ZrTiSn in I4/mmm, (100) face, 7.9 Å slab
functional: HISS
calculated band gap: 0.00 eV

NbRh in P2/m, (001) face, 4.5 Å slab
functional: DFT-HSE06
calculated band gap: 0.00 eV
lab value: bulk NbRh (L1_0, P4/mmm): band gap = 0 eV (a metal, no gap)

NbAlF5 in C2/m
functional: DFT-PBEsol
remark: doubtful: it relaxed to a cell whose proportions differ from the given one's by over 8%
calculated band gap: 0.00 eV

Pb2HgS3 in C2/m, (100) face, 6.0 Å slab
functional: r2SCAN+SOC
remark: doubtful: the gap is so narrow that the bands may be crossed or inverted
calculated band gap: 0.05 eV

Nb2CoSi2 in C2/m, (010) face, 7.3 Å slab
functional: DFT-r2SCAN
calculated band gap: 0.00 eV

TiVAs in P4/nmm, (100) surface, 10.6 Å film
functional: DFT-r2SCAN
calculated band gap: 0.00 eV

Sc3IrGa5 in P-62m, (10-10) surface, 5.7 Å film
functional: DFT-HSE06
calculated band gap: 0.00 eV

Sr4Bi2O in I4mm, (100) face, 9.9 Å slab
functional: DFT-HSE06
calculated band gap: 0.57 eV